{"compound": "the aqueous cleavage of the Si-Si bond of Si(SiH3)(OH)2-SiH3 (a cluster model of silicon) by H3PO4", "system": "3 further explicit waters, etchant at 1 mol/L, direct path with no adduct", "method": "ωB97M-V/C-PCM//B3LYP-D4", "remark": "this method missed its lab check", "Gibbs energy of the reactant complex relative to the separated reactants (25 °C) [kJ/mol]": 10.9, "Gibbs energy of the transition state relative to the separated reactants (Si-O forms, Si-Si breaks and 3 H transfers, 25 °C) [kJ/mol]": 95.9, "Gibbs energy of the product complex relative to the separated reactants (25 °C) [kJ/mol]": -99.3}
{"compound": "the aqueous cleavage of the Ge-H bond of Ge(SiH3)3-H (a cluster model of SiGe) by F⁻", "system": "3 further explicit waters, etchant at 1 mol/L, direct path with no adduct", "method": "ωB97M-V/C-PCM//B3LYP-D4", "remark": "this method missed its lab check", "Gibbs energy of the reactant complex relative to the separated reactants (25 °C) [kJ/mol]": 46.0, "Gibbs energy of the first transition state relative to the separated reactants (Ge-F forms, Ge-O forms and Ge-H breaks, 25 °C) [kJ/mol]": 182.8, "Gibbs energy of the intermediate relative to the separated reactants (with the bond broken and a new group on the center, 25 °C) [kJ/mol]": 169.9, "Gibbs energy of the second transition state relative to the separated reactants (H transfer, 25 °C) [kJ/mol]": 172.5, "Gibbs energy of the product complex relative to the separated reactants (25 °C) [kJ/mol]": 58.4}
{"compound": "aqueous cleavage of the Si-O bond of Si(C3H7)(OH)2-OSiH3 (a cluster model of a low-k film or a silane's monolayer) by water (helped by H3PO4)", "system": "3 extra explicit H2O, [etchant] = 1 M, associative pathway", "method": "LC-ωPBE-D3(BJ)/SMD//B3LYP-D4", "remark": "this method missed its lab check", "Gibbs energy of the reactant complex relative to the separated reactants (25 °C) [kJ/mol]": 29.4, "Gibbs energy of the first transition state relative to the separated reactants (Si-O forms, 25 °C) [kJ/mol]": 86.4, "Gibbs energy of the intermediate relative to the separated reactants (adduct, 25 °C) [kJ/mol]": 80.4, "Gibbs energy of the second transition state relative to the separated reactants (Si-O breaks and 2 H transfers, 25 °C) [kJ/mol]": 90.0, "Gibbs energy of the product complex relative to the separated reactants (25 °C) [kJ/mol]": 45.2}
{"compound": "aqueous reaction of OH⁻ and N(CH3)4⁺ with SiF3-N(SiH3)2 (a model cluster for Si3N4) that breaks the Si–N bond", "system": "1 M pre-complexed etchant, +3 explicit H2O, associative route", "method": "r2SCAN-D4/SMD//B3LYP-D4", "remark": "this method missed its lab check", "Gibbs energy of the reactant complex relative to the separated reactants (25 °C) [kJ/mol]": 24.5, "Gibbs energy of the intermediate relative to the separated reactants (adduct, 25 °C) [kJ/mol]": -79.9, "Gibbs energy of the second transition state relative to the separated reactants (Si-N breaks and 2 H transfers, 25 °C) [kJ/mol]": -9.3, "Gibbs energy of the product complex relative to the separated reactants (25 °C) [kJ/mol]": -103.9}
{"compound": "aqueous cleavage of the Si-O bond of Si(OSiH3)2(SiH3)-OSiH3 (a cluster model of silicon's native oxide) by HF2⁻", "system": "3 extra explicit H2O, [etchant] = 1 M, associative pathway", "method": "ωB97M-V/SMD//B3LYP-D4", "remark": "this method missed its lab check", "Gibbs energy of the reactant complex relative to the separated reactants (25 °C) [kJ/mol]": 36.9, "Gibbs energy of the first transition state relative to the separated reactants (Si-F forms, 25 °C) [kJ/mol]": 43.2, "Gibbs energy of the intermediate relative to the separated reactants (adduct, 25 °C) [kJ/mol]": 36.0, "Gibbs energy of the second transition state relative to the separated reactants (Si-O breaks and H transfer, 25 °C) [kJ/mol]": 51.3, "Gibbs energy of the product complex relative to the separated reactants (25 °C) [kJ/mol]": 5.7}
{"compound": "the aqueous cleavage of the Si-N bond of Si(CH3)(OH)2-NHSiH3 (a cluster model of SiCN) by HF", "system": "3 further explicit waters, etchant at 1 mol/L, associative path", "method": "LC-ωPBE-D3(BJ)/SMD//B3LYP-D4", "remark": "this method missed its lab check", "Gibbs energy of the reactant complex relative to the separated reactants (25 °C) [kJ/mol]": 28.6, "Gibbs energy of the first transition state relative to the separated reactants (Si-F forms, 25 °C) [kJ/mol]": 50.8, "Gibbs energy of the intermediate relative to the separated reactants (adduct, 25 °C) [kJ/mol]": 0.3, "Gibbs energy of the second transition state relative to the separated reactants (Si-N breaks, 25 °C) [kJ/mol]": 10.1, "Gibbs energy of the product complex relative to the separated reactants (25 °C) [kJ/mol]": -28.6}
{"compound": "the aqueous cleavage of the Al-O bond of Al(OH)2(H2O)-OSi(OH)3 (a cluster model of a silicate of Al) by NH2OH (by its O)", "system": "3 further explicit waters, etchant at 1 mol/L, a path on which the metal first binds the new group", "method": "LC-ωPBE-D3(BJ)/SMD//B3LYP-D4", "remark": "this method missed its lab check; includes the metal's uptake of water; the metal may hold too few waters; forms with a further bridge, which can be much lower, were left out", "Gibbs energy of the reactant complex relative to the separated reactants (25 °C) [kJ/mol]": -28.9, "Gibbs energy of the first transition state relative to the separated reactants (Al-O forms, 25 °C) [kJ/mol]": 13.1, "Gibbs energy of the first intermediate relative to the separated reactants (with the bond whole and a new group other than water on the metal, 25 °C) [kJ/mol]": -24.8, "Gibbs energy of the second transition state relative to the separated reactants (2 H transfers, 25 °C) [kJ/mol]": 25.8, "Gibbs energy of the second intermediate relative to the separated reactants (with the bond whole and a new group other than water on the metal, 25 °C) [kJ/mol]": 4.5, "Gibbs energy of the third transition state relative to the separated reactants (Al-O breaks, 25 °C) [kJ/mol]": 12.1}
{"compound": "aqueous cleavage of the Si-O bond of Si(OH)2-O in the ring Si(OH)2O(Si(OH)2O)3 (a cluster model of SiO2) by OH⁻", "system": "3 extra explicit H2O, [etchant] = 1 M, associative pathway", "method": "r2SCAN-D4/SMD//B3LYP-D4", "remark": "this method missed its lab check", "Gibbs energy of the reactant complex relative to the separated reactants (25 °C) [kJ/mol]": -59.0, "Gibbs energy of the first transition state relative to the separated reactants (Si-O forms and H transfer, 25 °C) [kJ/mol]": -15.9, "Gibbs energy of the intermediate relative to the separated reactants (adduct, 25 °C) [kJ/mol]": -18.5, "Gibbs energy of the second transition state relative to the separated reactants (Si-O breaks, 25 °C) [kJ/mol]": -2.9, "Gibbs energy of the product complex relative to the separated reactants (25 °C) [kJ/mol]": -46.3}
{"compound": "hydrolysis of the Ta–O bond in the Ta2O5 cluster model TaO(OH)2-OTaO(OH)2 by H2O in aqueous solution", "system": "3 extra explicit H2O, pure water, hydrolysis reaction", "method": "ωB97M-V/SMD//B3LYP-D4", "remark": "this method missed its lab check; includes the metal's uptake of water; the metal may hold too few waters; forms with a further bridge, which can be much lower, were left out", "Gibbs energy of the reactant complex relative to the separated reactants (25 °C) [kJ/mol]": -69.3, "Gibbs energy of the transition state relative to the separated reactants (Ta-O breaks, 25 °C) [kJ/mol]": -6.9, "Gibbs energy of the product complex relative to the separated reactants (25 °C) [kJ/mol]": -49.5}
{"compound": "oxidation of the Ga–As bond in the GaAs cluster model Ga(OH)2(H2O)-AsH2 by HO2⁻ in water", "system": "3 extra explicit H2O, [etchant] = 1 M, multistep oxidation pathway", "method": "r2SCAN-D4/SMD//B3LYP-D4", "remark": "this method missed its lab check; includes the metal's uptake of water; the metal may hold too few waters", "Gibbs energy of the reactant complex relative to the separated reactants (25 °C) [kJ/mol]": -48.5, "Gibbs energy of the first transition state relative to the separated reactants (As-O forms, O-O breaks and 2 H transfers, 25 °C) [kJ/mol]": 2.5, "Gibbs energy of the first intermediate relative to the separated reactants (with the bond whole and no new group other than water on the metal after the oxidant has split, 25 °C) [kJ/mol]": -298.7, "Gibbs energy of the second transition state relative to the separated reactants (Ga-O forms, 25 °C) [kJ/mol]": -270.6, "Gibbs energy of the second intermediate relative to the separated reactants (with the bond whole and a new group other than water on the metal after the oxidant has split, 25 °C) [kJ/mol]": -277.5, "Gibbs energy of the third transition state relative to the separated reactants (Ga-As breaks and 2 H transfers, 25 °C) [kJ/mol]": -267.8}
{"compound": "Ga(OH)2(H2O)–PH2 + H3O⁺(aq) (Ga–P acid hydrolysis, GaP cluster model)", "system": "extra explicit H2O: 6, etchant: 1 mol/L, reaction type: hydrolysis", "method": "ωB97M-V/C-PCM//B3LYP-D4", "remark": "this method missed its lab check; includes the metal's uptake of water; the metal may hold too few waters", "Gibbs energy of the reactant complex relative to the separated reactants (25 °C) [kJ/mol]": -42.9, "Gibbs energy of the first transition state relative to the separated reactants (2 H transfers, 25 °C) [kJ/mol]": 31.2, "Gibbs energy of the intermediate relative to the separated reactants (with the bond whole and no new group other than water on the metal, 25 °C) [kJ/mol]": -20.5, "Gibbs energy of the product complex relative to the separated reactants (25 °C) [kJ/mol]": -33.0}
{"compound": "OH⁻-mediated cleavage of the P-O bond of PH(O)(OCH2CH3)-OCH2CH3 in water", "system": "3 extra explicit H2O, [etchant] = 1 M, associative pathway", "method": "DLPNO-CCSD(T)/CBS//B3LYP-D4 plus ωB97M-V/SMD solvation", "remark": "this method missed its lab check", "Gibbs energy of the reactant complex relative to the separated reactants (25 °C) [kJ/mol]": 30.7, "Gibbs energy of the first transition state relative to the separated reactants (P-O forms, 25 °C) [kJ/mol]": 71.2, "Gibbs energy of the intermediate relative to the separated reactants (adduct, 25 °C) [kJ/mol]": 48.2, "Gibbs energy of the second transition state relative to the separated reactants (P-O breaks and 2 H transfers, 25 °C) [kJ/mol]": 58.5, "Gibbs energy of the product complex relative to the separated reactants (25 °C) [kJ/mol]": -68.1}
{"compound": "the aqueous cleavage of the Ta-O bond of TaO(OH)2-OTaO(OH)2 (a cluster model of Ta2O5) by HF2⁻ with NH4⁺", "system": "3 further explicit waters, etchant at 1 mol/L, its parts already together, a path on which the metal first binds the new group", "method": "ωB97M-V/SMD//B3LYP-D4", "remark": "this method missed its lab check; includes the metal's uptake of water; the metal may hold too few waters; forms with a further bridge, which can be much lower, were left out", "Gibbs energy of the reactant complex relative to the separated reactants (25 °C) [kJ/mol]": -45.0, "Gibbs energy of the first transition state relative to the separated reactants (Ta-F forms, 25 °C) [kJ/mol]": -40.3, "Gibbs energy of the first intermediate relative to the separated reactants (with the bond whole and a new group other than water on the metal, 25 °C) [kJ/mol]": -106.8, "Gibbs energy of the second transition state relative to the separated reactants (Ta-F forms, 25 °C) [kJ/mol]": -85.6, "Gibbs energy of the second intermediate relative to the separated reactants (with the bond whole and a new group other than water on the metal, 25 °C) [kJ/mol]": -159.9, "Gibbs energy of the third transition state relative to the separated reactants (3 H transfers, 25 °C) [kJ/mol]": -98.3}
{"compound": "reaction of Si(OH)2F-OH with HF in water that breaks the Si-O bond", "system": "3 extra explicit H2O, [etchant] = 1 M, associative pathway", "method": "PBE0-D3(BJ)/SMD//B3LYP-D4", "remark": "this method missed its lab check", "Gibbs energy of the reactant complex relative to the separated reactants (25 °C) [kJ/mol]": 9.1, "Gibbs energy of the first transition state relative to the separated reactants (Si-F forms and 2 H transfers, 25 °C) [kJ/mol]": 39.8, "Gibbs energy of the first intermediate relative to the separated reactants (adduct, 25 °C) [kJ/mol]": 24.2, "Gibbs energy of the second intermediate relative to the separated reactants (adduct, 25 °C) [kJ/mol]": 16.2, "Gibbs energy of the third transition state relative to the separated reactants (Si-O breaks, 25 °C) [kJ/mol]": 25.6, "Gibbs energy of the product complex relative to the separated reactants (25 °C) [kJ/mol]": -3.1}
{"compound": "cleavage of the Si–O bond by aqueous OH⁻ in the Si(OSiH3)(OH)F-OSiH3 cluster model of SiO2", "system": "3 extra explicit H2O, [etchant] = 1 M, associative pathway", "method": "PBE0-D3(BJ)/SMD//B3LYP-D4", "remark": "this method missed its lab check", "Gibbs energy of the reactant complex relative to the separated reactants (25 °C) [kJ/mol]": -28.0, "Gibbs energy of the first transition state relative to the separated reactants (Si-O forms, 25 °C) [kJ/mol]": 35.4, "Gibbs energy of the intermediate relative to the separated reactants (adduct, 25 °C) [kJ/mol]": -19.5, "Gibbs energy of the second transition state relative to the separated reactants (Si-O breaks, 25 °C) [kJ/mol]": 13.8, "Gibbs energy of the product complex relative to the separated reactants (25 °C) [kJ/mol]": -24.2}
{"compound": "Ti–N bond scission in Ti(OH)3-NHTi(OH)3 (oxidized Ti nitride surface cluster) by aqueous H2O2 with retention of the O–O bond", "system": "with 3 extra explicit water molecules and 1 M etchant, route where the new group first attaches to the metal", "method": "PBE0-D3(BJ)/SMD//B3LYP-D4", "remark": "this method missed its lab check; includes the metal's uptake of water; the metal may hold too few waters; forms with a further bridge, which can be much lower, were left out", "Gibbs energy of the reactant complex relative to the separated reactants (25 °C) [kJ/mol]": -11.5, "Gibbs energy of the first transition state relative to the separated reactants (Ti-O forms, 25 °C) [kJ/mol]": 1.5, "Gibbs energy of the first intermediate relative to the separated reactants (with the bond whole and a new group other than water on the metal, 25 °C) [kJ/mol]": -6.4, "Gibbs energy of the second transition state relative to the separated reactants (H transfer, 25 °C) [kJ/mol]": 7.9, "Gibbs energy of the second intermediate relative to the separated reactants (with the bond whole and a new group other than water on the metal, 25 °C) [kJ/mol]": -15.5, "Gibbs energy of the third intermediate relative to the separated reactants (with the bond whole and a new group other than water on the metal, 25 °C) [kJ/mol]": -56.9}
{"compound": "cleavage of the Ge–O bond by aqueous HF2⁻ in the Ge(OH)3-OGeH3 cluster model of GeO2", "system": "3 extra explicit H2O, [etchant] = 1 M, associative pathway", "method": "LC-ωPBE-D3(BJ)/SMD//B3LYP-D4", "remark": "this method missed its lab check", "Gibbs energy of the reactant complex relative to the separated reactants (25 °C) [kJ/mol]": 18.0, "Gibbs energy of the first transition state relative to the separated reactants (Ge-F forms, 25 °C) [kJ/mol]": 46.2, "Gibbs energy of the first intermediate relative to the separated reactants (adduct, 25 °C) [kJ/mol]": 17.7, "Gibbs energy of the second transition state relative to the separated reactants (H transfer, 25 °C) [kJ/mol]": 32.2, "Gibbs energy of the second intermediate relative to the separated reactants (adduct, 25 °C) [kJ/mol]": 16.3, "Gibbs energy of the third transition state relative to the separated reactants (Ge-O breaks, 25 °C) [kJ/mol]": 28.6}
{"compound": "cleavage of the Hf–O bond of the hafnium silicate cluster model HfF3-OSi(OH)3 by HF2⁻ in water", "system": "with 3 extra explicit water molecules and 1 M etchant, route where the new group first attaches to the metal", "method": "ωB97M-V/C-PCM//B3LYP-D4", "remark": "this method missed its lab check; includes the metal's uptake of water; the metal may hold too few waters; forms with a further bridge, which can be much lower, were left out", "Gibbs energy of the reactant complex relative to the separated reactants (25 °C) [kJ/mol]": -145.0, "Gibbs energy of the first transition state relative to the separated reactants (Hf-F forms, 25 °C) [kJ/mol]": -108.2, "Gibbs energy of the first intermediate relative to the separated reactants (with the bond whole and a new group other than water on the metal, 25 °C) [kJ/mol]": -164.7, "Gibbs energy of the second transition state relative to the separated reactants (H transfer, 25 °C) [kJ/mol]": -146.1, "Gibbs energy of the second intermediate relative to the separated reactants (with the bond whole and a new group other than water on the metal, 25 °C) [kJ/mol]": -146.5, "Gibbs energy of the third transition state relative to the separated reactants (Hf-O breaks, 25 °C) [kJ/mol]": -117.4}
{"compound": "aqueous cleavage of the In-O bond of In(OH)2(H2O)-OSn(OH)3 (a cluster model of an oxide of In, Ga, Zn or Sn, such as IGZO or ITO) by HF2⁻", "system": "with 3 extra explicit water molecules and 1 M etchant, route where the new group first attaches to the metal", "method": "ωB97M-V/SMD//B3LYP-D4", "remark": "this method missed its lab check; includes the metal's uptake of water; the metal may hold too few waters; forms with a further bridge, which can be much lower, were left out", "Gibbs energy of the reactant complex relative to the separated reactants (25 °C) [kJ/mol]": -67.5, "Gibbs energy of the first transition state relative to the separated reactants (In-F forms, 25 °C) [kJ/mol]": -44.7, "Gibbs energy of the first intermediate relative to the separated reactants (with the bond whole and a new group other than water on the metal, 25 °C) [kJ/mol]": -107.6, "Gibbs energy of the second transition state relative to the separated reactants (In-F forms, 25 °C) [kJ/mol]": -74.9, "Gibbs energy of the second intermediate relative to the separated reactants (with the bond whole and a new group other than water on the metal, 25 °C) [kJ/mol]": -110.5, "Gibbs energy of the product complex relative to the separated reactants (25 °C) [kJ/mol]": -77.7}
{"compound": "the aqueous cleavage of the Si-N bond of Si(OH)2-NH in the ring Si(OH)2NH(SiH2NH) (a cluster model of silicon nitride) by HF", "system": "3 further explicit waters, etchant at 1 mol/L, direct path with no adduct", "method": "LC-ωPBE-D3(BJ)/SMD//B3LYP-D4", "remark": "this method missed its lab check", "Gibbs energy of the reactant complex relative to the separated reactants (25 °C) [kJ/mol]": 6.7, "Gibbs energy of the transition state relative to the separated reactants (Si-F forms and Si-N breaks, 25 °C) [kJ/mol]": 24.9, "Gibbs energy of the product complex relative to the separated reactants (25 °C) [kJ/mol]": -102.0}
{"compound": "bond-cleaving attack of HF on the Si–O bond of the Si cluster model Si(SiH3)3-OH in water", "system": "3 extra explicit H2O, [etchant] = 1 M, associative pathway", "method": "DLPNO-CCSD(T)/CBS//B3LYP-D4 plus ωB97M-V/SMD solvation", "remark": "this method missed its lab check", "Gibbs energy of the reactant complex relative to the separated reactants (25 °C) [kJ/mol]": 22.3, "Gibbs energy of the first transition state relative to the separated reactants (Si-F forms and 2 H transfers, 25 °C) [kJ/mol]": 85.8, "Gibbs energy of the intermediate relative to the separated reactants (adduct, 25 °C) [kJ/mol]": 82.7, "Gibbs energy of the product complex relative to the separated reactants (25 °C) [kJ/mol]": 11.5}
{"compound": "the aqueous cleavage of the Sn-O bond of Sn(CH3)(OH)2-OSn(OH)2CH3 (a cluster model of a tin-oxo resist) by HF2⁻ with NH4⁺", "system": "3 further explicit waters, etchant at 1 mol/L, its parts already together, a path on which the metal first binds the new group", "method": "ωB97M-V/C-PCM//B3LYP-D4", "remark": "this method missed its lab check; includes the metal's uptake of water; the metal may hold too few waters; forms with a further bridge, which can be much lower, were left out", "Gibbs energy of the reactant complex relative to the separated reactants (25 °C) [kJ/mol]": -7.5, "Gibbs energy of the first transition state relative to the separated reactants (Sn-F forms, 25 °C) [kJ/mol]": 2.1, "Gibbs energy of the first intermediate relative to the separated reactants (with the bond whole and a new group other than water on the metal, 25 °C) [kJ/mol]": -50.5, "Gibbs energy of the second transition state relative to the separated reactants (Sn-F forms, 25 °C) [kJ/mol]": -6.0, "Gibbs energy of the second intermediate relative to the separated reactants (with the bond whole and a new group other than water on the metal, 25 °C) [kJ/mol]": -50.2, "Gibbs energy of the third transition state relative to the separated reactants (2 H transfers, 25 °C) [kJ/mol]": -17.3}
{"compound": "breaking of the Ge-Si bond in a cluster model of SiGe, GeHF2-SiH3, on reaction with F⁻ in the aqueous phase", "system": "3 extra explicit H2O, [etchant] = 1 M, associative pathway", "method": "LC-ωPBE-D3(BJ)/SMD//B3LYP-D4", "remark": "this method missed its lab check", "Gibbs energy of the reactant complex relative to the separated reactants (25 °C) [kJ/mol]": 39.3, "Gibbs energy of the first intermediate relative to the separated reactants (adduct, 25 °C) [kJ/mol]": 11.3, "Gibbs energy of the second transition state relative to the separated reactants (Ge-O forms, 25 °C) [kJ/mol]": 71.3, "Gibbs energy of the second intermediate relative to the separated reactants (adduct, 25 °C) [kJ/mol]": 70.5, "Gibbs energy of the third transition state relative to the separated reactants (Ge-Si breaks, 25 °C) [kJ/mol]": 165.5, "Gibbs energy of the third intermediate relative to the separated reactants (with the bond broken and a new group on the center, 25 °C) [kJ/mol]": 147.1}
{"compound": "the aqueous cleavage of the Ge-O bond of GeF3-OGe(OH)3 (a cluster model of GeO2) by H3PO4", "system": "3 further explicit waters, etchant at 1 mol/L, associative path", "method": "PBE0-D3(BJ)/SMD//B3LYP-D4", "remark": "this method missed its lab check", "Gibbs energy of the reactant complex relative to the separated reactants (25 °C) [kJ/mol]": 11.9, "Gibbs energy of the first intermediate relative to the separated reactants (adduct, 25 °C) [kJ/mol]": -33.8, "Gibbs energy of the second transition state relative to the separated reactants (Ge-O forms, 25 °C) [kJ/mol]": -9.1, "Gibbs energy of the second intermediate relative to the separated reactants (adduct, 25 °C) [kJ/mol]": -51.3, "Gibbs energy of the third transition state relative to the separated reactants (2 H transfers, 25 °C) [kJ/mol]": -13.6, "Gibbs energy of the third intermediate relative to the separated reactants (adduct, 25 °C) [kJ/mol]": -38.0}
{"compound": "the aqueous cleavage of the Si-N bond of SiF3-NHSiH3 (a cluster model of silicon nitride) by water (helped by H2SO4)", "system": "3 further explicit waters, etchant at 1 mol/L, its parts already together, associative path", "method": "ωB97M-V/SMD//B3LYP-D4", "remark": "this method missed its lab check", "Gibbs energy of the reactant complex relative to the separated reactants (25 °C) [kJ/mol]": 26.7, "Gibbs energy of the first transition state relative to the separated reactants (Si-O forms, 25 °C) [kJ/mol]": 42.5, "Gibbs energy of the first intermediate relative to the separated reactants (adduct, 25 °C) [kJ/mol]": 23.7, "Gibbs energy of the second transition state relative to the separated reactants (H transfer, 25 °C) [kJ/mol]": 27.7, "Gibbs energy of the second intermediate relative to the separated reactants (adduct, 25 °C) [kJ/mol]": 18.0, "Gibbs energy of the third transition state relative to the separated reactants (Si-O forms, 25 °C) [kJ/mol]": 21.4}
{"compound": "oxidation of the Si–Ge bond in Si(OSiH3)2(GeH3)-GeH3 (a cluster model of native-oxide-covered SiGe) by aqueous peracetic acid", "system": "3 extra explicit H2O, [etchant] = 1 M, multistep oxidation pathway", "method": "r2SCAN-D4/SMD//B3LYP-D4", "remark": "this method missed its lab check", "Gibbs energy of the reactant complex relative to the separated reactants (25 °C) [kJ/mol]": 24.2, "Gibbs energy of the intermediate relative to the separated reactants (adduct, 25 °C) [kJ/mol]": 54.1, "Gibbs energy of the second transition state relative to the separated reactants (Ge-O forms, Si-Ge breaks, O-O breaks and 2 H transfers, 25 °C) [kJ/mol]": 44.0, "Gibbs energy of the product complex relative to the separated reactants (25 °C) [kJ/mol]": -440.5}
{"compound": "oxidation of SiH2(GeH3)-H (a cluster analogue of SiGe) at its Si-H bond by ethaneperoxoic acid in aqueous media", "system": "3 extra explicit H2O, [etchant] = 1 M, multistep oxidation pathway", "method": "ωB97M-V/SMD//B3LYP-D4", "remark": "this method missed its lab check", "Gibbs energy of the reactant complex relative to the separated reactants (25 °C) [kJ/mol]": 23.7, "Gibbs energy of the intermediate relative to the separated reactants (adduct, 25 °C) [kJ/mol]": 89.7, "Gibbs energy of the second transition state relative to the separated reactants (H-O forms, Si-H breaks, O-O breaks and H transfer, 25 °C) [kJ/mol]": 137.8, "Gibbs energy of the product complex relative to the separated reactants (25 °C) [kJ/mol]": -396.1}
{"compound": "aqueous cleavage of the Ga-N bond of Ga(OH)2(H2O)-NHGa(OH)2(H2O) (a cluster model of GaN) by oxalic acid", "system": "with 3 extra explicit water molecules and 1 M etchant, route where the new group first attaches to the metal", "method": "r2SCAN-D4/SMD//B3LYP-D4", "remark": "this method missed its lab check; includes the metal's uptake of water; the metal may hold too few waters; forms with a further bridge, which can be much lower, were left out", "Gibbs energy of the reactant complex relative to the separated reactants (25 °C) [kJ/mol]": -19.3, "Gibbs energy of the first intermediate relative to the separated reactants (with the bond whole and a new group other than water on the metal, 25 °C) [kJ/mol]": -32.0, "Gibbs energy of the second transition state relative to the separated reactants (Ga-O forms, 25 °C) [kJ/mol]": -20.7, "Gibbs energy of the second intermediate relative to the separated reactants (with the bond whole and a new group other than water on the metal, 25 °C) [kJ/mol]": -71.3, "Gibbs energy of the product complex relative to the separated reactants (25 °C) [kJ/mol]": -98.6}
{"compound": "the aqueous cleavage of the Si-O bond of Si(OSiH3)(OH)2-OSiH3 (a cluster model of SiO2) by F⁻ with NH4⁺", "system": "3 further explicit waters, etchant at 1 mol/L, its parts already together, associative path", "method": "r2SCAN-D4/SMD//B3LYP-D4", "remark": "this method missed its lab check", "Gibbs energy of the reactant complex relative to the separated reactants (25 °C) [kJ/mol]": 6.8, "Gibbs energy of the first transition state relative to the separated reactants (Si-F forms, 25 °C) [kJ/mol]": 34.0, "Gibbs energy of the intermediate relative to the separated reactants (adduct, 25 °C) [kJ/mol]": 20.9, "Gibbs energy of the second transition state relative to the separated reactants (Si-O breaks, 25 °C) [kJ/mol]": 57.6, "Gibbs energy of the product complex relative to the separated reactants (25 °C) [kJ/mol]": 20.1}
{"compound": "aqueous cleavage of the Si-O bond of SiF2-O in the ring SiF2O(SiH2O)3 (a cluster model of SiO2) by F⁻", "system": "3 extra explicit H2O, [etchant] = 1 M, associative pathway", "method": "ωB97M-V/C-PCM//B3LYP-D4", "remark": "this method missed its lab check", "Gibbs energy of the reactant complex relative to the separated reactants (25 °C) [kJ/mol]": 18.1, "Gibbs energy of the first intermediate relative to the separated reactants (adduct, 25 °C) [kJ/mol]": -17.5, "Gibbs energy of the second transition state relative to the separated reactants (Si-O forms, 25 °C) [kJ/mol]": -1.7, "Gibbs energy of the second intermediate relative to the separated reactants (adduct, 25 °C) [kJ/mol]": -8.3, "Gibbs energy of the third transition state relative to the separated reactants (3 H transfers, 25 °C) [kJ/mol]": 37.0, "Gibbs energy of the third intermediate relative to the separated reactants (adduct, 25 °C) [kJ/mol]": 9.6}
{"compound": "the aqueous cleavage of the Si-N bond of Si(CH2SiH3)(OH)2-NHSiH3 (a cluster model of SiCN) by HF with H3O⁺", "system": "3 further explicit waters, etchant at 1 mol/L, its parts already together, associative path", "method": "PBE0-D3(BJ)/SMD//B3LYP-D4", "remark": "this method missed its lab check", "Gibbs energy of the reactant complex relative to the separated reactants (25 °C) [kJ/mol]": 12.7, "Gibbs energy of the first transition state relative to the separated reactants (Si-F forms, 25 °C) [kJ/mol]": 28.0, "Gibbs energy of the intermediate relative to the separated reactants (adduct, 25 °C) [kJ/mol]": -6.9, "Gibbs energy of the second transition state relative to the separated reactants (Si-N breaks, 25 °C) [kJ/mol]": 0.2, "Gibbs energy of the product complex relative to the separated reactants (25 °C) [kJ/mol]": -68.1}
{"compound": "aqueous Si–N cleavage in a silicon nitride cluster model (ring Si(OH)2NH(SiH2NH)2, site Si(OH)2-NH, etchant HF)", "system": "3 extra explicit H2O, [etchant] = 1 M, associative pathway", "method": "r2SCAN-D4/SMD//B3LYP-D4", "remark": "this method missed its lab check", "Gibbs energy of the reactant complex relative to the separated reactants (25 °C) [kJ/mol]": 19.6, "Gibbs energy of the first transition state relative to the separated reactants (Si-F forms, 25 °C) [kJ/mol]": 36.0, "Gibbs energy of the intermediate relative to the separated reactants (adduct, 25 °C) [kJ/mol]": -8.0, "Gibbs energy of the second transition state relative to the separated reactants (Si-N breaks, 25 °C) [kJ/mol]": -6.5, "Gibbs energy of the product complex relative to the separated reactants (25 °C) [kJ/mol]": -49.4}